Calculated properties

In the lab, unstrained BaO (NaCl type, Fm-3m) shows a smallest direct gap of 3.98 eV (single crystal, 2 K, direct gap at X point).
Q: What does DFT-r2SCAN give for rock-salt baria (biaxial ε_∥ = +1%, (001) plane)?
A: The calculated smallest direct gap is 2.305 eV.

Task: estimate the DFT-r2SCAN result for CuTlSe2 (P-4m2).
Answer: shear modulus (Hill average) 18.08 GPa, Young's modulus (Hill average) 48.79 GPa, elastic constant C11 81.38 GPa, elastic constant C12 34.13 GPa, elastic constant C13 47.32 GPa and elastic constant C33 66.27 GPa

Q: What does vdW-DF3-opt2 give for Sr3P2 (P-3m1)?
A: The volume is 29.9 Å³ per atom.

Q: What does PET-OMAD-S (machine-learned potential) give for HfPd2Cu (P4/mmm)?
A: The volume is 15.1 Å³ per atom.

Q: What does DFT-r2SCAN give for Sn2Si3C4Ge (P3m1) (+0.5% strain applied along the [11-20] axis)?
A: The mean transverse strain is -0.092 %.

Q: What does ωB97X give for LuH2O2Cl (P2_1/m)?
A: The calculated band gap is 11.52 eV.

Q: What does DFT-PBEsol give for RbKLiRhH6 (P3m1)?
A: The elastic constant C33 is 63.07 GPa, the elastic constant C44 is 4.98 GPa, the Poisson's ratio (Hill average) is 0.242, the longitudinal speed of sound in a polycrystal is 3.364 km/s, the transverse speed of sound in a polycrystal is 1.963 km/s and the elastic Debye temperature is 267.3 K.

Q: What does DFT-r2SCAN give for HfSi3CGe3 (Pmm2)?
A: The volume is 19.5 Å³ per atom.